{"formula": "CsSnSbBr6(11-20) surface", "sg": "P312", "case": "thickness t = 7.4 Å", "xc": "DFT-HSE06", "E_vac − E_CBM [eV]": 3.20}
{"formula": "Pb2Cd2S3Te(010) surface", "sg": "Cm", "case": "thickness t = 6.1 Å", "xc": "DFT-r2SCAN", "E_vac − E_CBM [eV]": 3.16}
{"formula": "CsSrSbBr6(11-20) surface", "sg": "P312", "case": "thickness t = 15.2 Å", "xc": "DFT (LDA)", "remark": "doubtful: the cells may differ in a second way, such as a distortion that only some of them made, so their differences needn't come from the stated change", "E_vac − E_CBM [eV]": 3.91}
{"formula": "Ca2MgWN4", "sg": "Pmn21", "case": "(110) surface, 9.5 Å film", "xc": "SCAN", "E_vac − E_CBM [eV]": 1.32}
{"formula": "Ba2MgAsSb", "case": "(100) film, about 10 Å thick (on the ordered crystal's own axes), with Sr for the outermost Ba", "xc": "vdW-DF3-opt2", "E_vac − E_CBM [eV]": 3.22}
{"formula": "ordered InP0.25As0.75(100) surface", "sg": "Pmn2_1", "case": "thickness t = 10.7 Å", "xc": "DFT-r2SCAN", "E_vac − E_CBM [eV]": 4.07}
{"formula": "Ba2InPbP", "case": "(010) thin film, approximately 10 Å thick, indexed in the unit cell of the ordered structure", "xc": "DFT-HSE06", "remark": "doubtful: this k-mesh is coarse for a metal", "E_vac − E_CBM [eV]": 2.97}
{"formula": "MgSi2O5", "sg": "Cmcm", "case": "(001) surface, 14.4 Å film", "xc": "DFT-r2SCAN", "E_vac − E_CBM [eV]": 3.41}